At the r²SCAN level, Hf4C3N [R-3m] shows a net spin moment of 0.0 μB/atom.
According to r²SCAN, Sn5HgIr4TaSc4Li5 [I-4] has a net spin moment of 0.0 μB/atom.
At the r²SCAN level, Hf4Ti2RhIr5Bi2Sb4 [P21/m] shows a net spin moment of 0.0 μB/atom.
According to r2SCAN+rVV10, PtGeSe [P213] has a net spin moment of 0.0 μB/atom.
According to r²SCAN, Ti2AlLiN4 [P2/m] has a net spin moment of 0.0 μB/atom.
According to r2SCAN+rVV10, Sc3As2S [Immm] has a net spin moment of 0.0 μB/atom.
According to HSE, Cu12Ti4SiO16 [I23] has a net spin moment of 0.0 μB/atom.
At the r2SCANh level, Ti2In2O7 [Fd-3m] shows a net spin moment of 0.0 μB/atom.
At the r²SCAN level, TcMo2 [I4/mmm] shows a net spin moment of 0.0 μB/atom.
At the GGA-PBEsol level, Ag4PtSr [P-6m2] shows a net spin moment of 0.0 μB/atom.
At the r2SCAN+rVV10 level, InGaSe2 [R3m] shows a net spin moment of 0.0 μB/atom.
At the GGA-PBEsol level, C40 NbSi2 [P6222] shows a net spin moment of 0.0 μB/atom.
At the r²SCAN level, strontium disilicide (SrSi2) [P-3m1] shows a net spin moment of 0.0 μB/atom.
According to HSE06+D3, Bi2CaNa4 [R-3m] has a net spin moment of 0.0 μB/atom.
According to r2SCANh, TaTlO3 [Pm-3m] has a net spin moment of 0.0 μB/atom.
According to r2SCAN+U, Ag5CuO8 [P-1] has a net spin moment of 0.0 μB/atom.